crystal  space group  method  remark  ΔH_f [eV/atom]
InSbTe₂  C2/m  WC  doubtful: it includes the strain energy of another functional's geometry  -0.1
MgPb₄S₃Se₂  I4/mmm  MS-PBEl  doubtful: it includes the strain energy of another functional's geometry  -0.6